First-principles data

crystal & symmetry & system & theory & remark & result \\
\hline
the reaction Zr(CH3)(Cp)* → Zr(CH3)* + (Cp)* on Al-terminated D023-ZrAl3(110) & - & - & rev-vdW-DF2 & - & zirconium-carbon distance in the activated complex (bond being broken) 3.12 Å; magnitude of the imaginary frequency at the transition state in the rigid-slab approximation 66 cm-1; net adsorbate charge at the transition state from Bader analysis 0.00 e; zero-point energy contribution to the forward activation barrier -0.12 eV \\
periclase (MgO) & - & point defect Mn$_{\mathrm{Mg}}$, charge 0, spin 5/2, about Oh symmetry, nucleus: O with 5 Mg at 2.06 to 2.11 Å and 1 Mn at 2.16 Å, 2.16 Å from the atom with the most spin, mean of 6 alike & r2SCAN on HSE06 geometries & in a test radical the isotropic part was over 25% off the all-electron value & ¹⁷O hyperfine coupling (A$_{xx}$ + A$_{yy}$ + A$_{zz}$)/3 -10.1 MHz; uniaxial hyperfine constant b of the oxygen-17 nucleus (A∥ = a + 2b) -1.25 MHz \\
a-In-Ga-O (cation ratio In:Ga = 1:1) & - & O atom (bonded to 3 In and 1 Ga; to 2 In and 1 Ga without the defect; 2.97 Å from the defect) at interstitial H (charge -1; as a hydroxyl; nearest metals Ga at 2.6 Å, In at 2.7 Å, In at 2.9 Å, In at 2.9 Å and Ga at 2.9 Å) & LAK on r2SCAN geometries & such values missed their lab check; a learned potential made the glass; metals trap two of the electrons, and in HSE06 such forms are almost never as stable as charge +1 & ¹⁷O quadrupolar coupling constant C_Q 2.17 MHz \\
HBr adsorbed on Al-terminated Al3Ti(110) precovered with 8.6 Br per nm² & - & 1.4 nm² cell & optB88-vdW//rev-vdW-DF2 & the same calculation in rev-vdW-DF2 missed its lab check on clean surfaces; the surface itself rearranges; the layer rearranges into a lower form than its reference; the layer has a lower arrangement that the search missed; may include a further rebuilding of the surface & chemisorption or physisorption energy (negative if bound) -0.29 eV; E$_{ads}$ − E$_{ads}$(clean surface), positive if weaker 0.02 eV \\
a-HfO$_2$ (6.7 F/nm²) & - & C atom (bonded to 3 H and In; C-In 2.19 Å) of intact adsorbed InMe3, adsorbate coverage of 0.84 per nm² & HSE06 ΔSCF on r2SCAN+rVV10 geometries & not checked against measurements; one small patch, and a learned potential made the glass; the surface is metastable, as it has a lower form & chemical shift ΔE$_b$ of the C 1s core level relative to C with 3 H and one In as bonded neighbours in an isolated In(CH3)3 molecule -0.16 eV \\
WSi$_2$N$_4$ homobilayer, layers parallel, sliding from AbBcBbA BcCaCcB into AbBcBbA CaAbAaC stacking & - & under -2% biaxial strain, stacking listed bottom to top, anions in uppercase & optB86b-vdW & not checked against measurements & energy per unit length of a shear soliton (FK model) 1.507 eV/nm; E$_{DW}$ (tensile wall, FK model) 2.566 eV/nm; FK-model width of a tensile domain boundary 13.68 nm \\
ZB GaAs & - & Zn$_{\mathrm{Ga}}$–V$_{\mathrm{As}}$ pair, spin-1/2 center with charge -1, near-Cs symmetry & r2SCAN on HSE06 geometries & this charge is never the stable one & total arsenic spin population 0.35 electrons; total gallium spin population 0.65 electrons; total zinc spin population 0.00 electrons \\
B4 ZnO & - & point defect Sb$_{\mathrm{Zn}}$, 1×10²⁰ defects per cm³ in the +2 charge state, 1 unpaired spin each, without phonon-carrier scattering, isotropic average & r2SCAN + T-matrix and Boltzmann transport & this method missed its lab check on dopants that give free carriers; leaves out scattering by the defect's spin or reorientation & κ$_{lat}$ at 300 K with the defects modeled as pure mass disorder 39.9 W/(m K) \\
rutile GeO$_2$ & - & As$_{\mathrm{Ge}}$–V$_{\mathrm{Ge}}$ pair, defect charge -2, electron spin 1/2, point symmetry ~C1 & r2SCAN on HSE06 geometries & - & total arsenic spin population 0.00 electrons; total germanium spin population -0.02 electrons; total oxygen spin population 1.02 electrons \\
Ti$_5$Si$_3$ & P6$_3$/mcm & migration of the N interstitial, ∥ [001] (fastest axis), P_N$_2$ = 1 bar, hypothetical dilute solid solution with no compound formed & r2SCAN + harmonic transition-state theory & not checked against measurements; beyond the dilute limit, so only a formal value & log₁₀ of the permeability Φ (atoms m⁻¹ s⁻¹) at 100 °C 27.2; log₁₀ of the permeability Φ (atoms m⁻¹ s⁻¹) at 400 °C 22.8; log₁₀ of the permeability Φ (atoms m⁻¹ s⁻¹) at 800 °C 20.8 \\
decomposition of adsorbed Ru(C$_2$H$_4$)Cl(CO)$_3$ to adsorbed RuCl(CO)$_3$ and adsorbed C$_2$H$_4$ on Al/Ru-terminated RuAl(110) & - & - & RPBE//rev-vdW-DF2 & this method puts whole depositions too far uphill; a ligand is bound by another atom than usual & reaction energy for separately adsorbed reactants and products -0.20 eV \\
dissociation step *Mo(CH$_2$CHCH$_2$)$_4$ → *Mo(CH$_2$CHCH$_2$)$_3$ + *CH$_2$CHCH$_2$ on O/Mo(110) with 11.4 O atoms per nm² already on the surface & - & surface cell area 1.75 nm² & RPBE//rev-vdW-DF2 & the layer has a lower arrangement that the search missed; it binds differently on the clean surface & change in transition-state energy from the clean surface, with both energies relative to the gas 3.42 eV \\
hexagonal La2O3 & P-3m1 & Sb on La's site, net spin 1 μB at charge +1 and 0 μB at charge 0 & DD-r2SCAN & one charge is never the lowest (negative U); such values missed their lab check & vertical emission energy for radiative electron capture at charge state +1 2.39 eV; vertical optical ionization energy, electron to the conduction band, initial charge state 0 4.85 eV \\
HfZrO4 & Pc & C on O's site next to Sr on Hf's site, polar orthorhombic phase, Hf and Zr in alternate (001) planes, charge +1, spin 1/2, on the O site with 2 Hf and 2 Zr at a mean 2.19 Å, about C1 symmetry & DD-PBE0 on HSE06 geometries & this charge is never the stable one & total carbon spin population 0.56 electrons; total hafnium spin population 0.06 electrons; total oxygen spin population 0.27 electrons; total strontium spin population 0.00 electrons; total zirconium spin population 0.11 electrons \\
Si2Cl6 adsorbed on Si-terminated IrSi(011) (axes b < a < c) precovered with 7.6 Cl per nm² & - & 1.57 nm² cell & r2SCAN+rVV10//rev-vdW-DF2 & the same calculation in rev-vdW-DF2 missed its lab check on clean surfaces & chemisorption or physisorption energy (negative if bound) -0.45 eV; E$_{ads}$ − E$_{ads}$(clean surface), positive if weaker 0.21 eV \\
pristine β-Si$_3$N$_4$(0001) & - & C atom (bonded to 3 H and N; C-N 1.50 Å) of intact adsorbed Sn(NMe2)4, adsorbate coverage of 0.67 per nm² & r2SCAN on r2SCAN+rVV10 geometries & the surface is metastable, as it has a lower form & ground-state partial charge on C from Bader analysis 0.17 e; Bader charge on core-ionised C, counting the hole's positive charge -0.81 e; number of electrons gained by the adsorbate on core-hole formation from Bader analysis, which overestimates the charge transfer 0.19 \\
Co & Fm-3m & [011] step on the (100) surface, no reconstruction, monolayer-high, from the (3 -1 1) vicinal surface with 3.7 Å wide terraces & RPBE on rescaled PBEsol geometries & such dipoles came out smaller than the few measured ones & step dipole moment per repeat unit (positive when it reduces the work function) 0.032 D \\
(101) surface of α-cristobalite SiO$_2$ with 4.9 Q³ silanols/nm² & - & band of the O-H stretch of OH bonded to Si (2 modes per cell) at the reacting site after the step Hf-O-H* + HfCl4 → Hf-O-HfCl3* + HCl (earlier: HfCl4 binds at O-H and loses Cl as HCl, then H2O replaces the grafted group's Cl with OH, releasing HCl (three times)), cell area 1.6 nm² & GGA-PBEsol & the product may have lower forms & bond length averaged over the stretching bonds 0.976 Å \\
gas-phase protolysis Rh(EtCp)(chd) + HCl → Rh(chd)Cl + EtCpH & - & EtCpH: 1-ethylcyclopentadiene, chd: 1,3-cyclohexadiene & ωB97M-V//ωB97X-D3(BJ) & this method missed its lab check on transition metals' reaction enthalpies & enthalpy change of the reaction at 298 K 92.6 kJ mol⁻¹; reaction Gibbs free energy (T = 100 °C, p = 1 bar) 72.0 kJ mol⁻¹; reaction Gibbs free energy (T = 200 °C, p = 1 bar) 66.7 kJ mol⁻¹; reaction Gibbs free energy (T = 300 °C, p = 1 bar) 61.7 kJ mol⁻¹; reaction Gibbs free energy (T = 400 °C, p = 1 bar) 56.8 kJ mol⁻¹ \\
vacancy of Pt beside a vacancy of Se in free-standing monolayer 1T-PtSe2 & - & - & rev-vdW-DF2 & an unsure charge correction; such values missed their lab check & trap level E$_t$ − E$_v$ (1+/2+) -0.66 eV \\
Br-covered Pd(111) at a coverage of 3.8 Br atoms/nm², starting from the clean surface & - & 0.79 nm² surface cell & r2SCAN+rVV10 & from a provisional projection; its electronic state is in doubt; r2SCAN+rVV10's magnetism here may be an artefact & mean ICOHP per Br–Pd bond for Br adsorbed in an fcc hollow and coordinated to 3 Pd -1.56 eV; average ICOBI-derived bond order between an added Br atom in an fcc hollow and its 3 bonded Pd neighbors 0.25 \\
P on Si's site with added H near the interface of SiO2 on Si0.75Ge0.25(001) strained to Si & - & at a depth of 3.5 Å in the Si$_{0.75}$Ge$_{0.25}$ from interface 1 & HISS & one site in one model; a metastable level in HSE06; the passivant doesn't stay bonded at the defect; the same calculation in HSE06 missed its lab check & energy of the +2/+1 transition level relative to the valence-band edge of Si$_{0.75}$Ge$_{0.25}$ 0.32 eV; energy of the +1/0 transition level relative to the valence-band edge of Si$_{0.75}$Ge$_{0.25}$ 0.07 eV \\
the aqueous cleavage of the Si-O bond of SiF3-OSiH3 (a cluster model of SiO2) by NH2OH (by its O) & - & 3 further explicit waters, etchant at 1 mol/L, an alternative to the lowest path found, associative path & r2SCAN-D4/SMD//B3LYP-D4 & this method missed its lab check & ΔG‡(25 °C, largest rise from reactants or any earlier minimum) 43.6 kJ mol⁻¹ \\
ligand redistribution HfH$_3$(CH$_3$O)(g) + AlH$_3$(g) → HfH$_4$(g) + AlH$_2$(CH$_3$O)(g) & - & - & transition-state theory with Eckart tunneling on PW6B95-D3(BJ)//ωB97X-D3(BJ) & not checked against measurements; in ωB97M-V at 300 °C it's limited by the products' separation, so only an upper bound; overstated, as the saddle lies below the reactants; the pair may be trapped as a complex & log10 rate constant (cm3 molecule-1 s-1, 100 °C, high-P limit) -21.8; log10 rate constant (cm3 molecule-1 s-1, 200 °C, high-P limit) -19.1; log10 rate constant (cm3 molecule-1 s-1, 300 °C, high-P limit) -17.3; log10 rate constant (cm3 molecule-1 s-1, 400 °C, high-P limit) -16.1 \\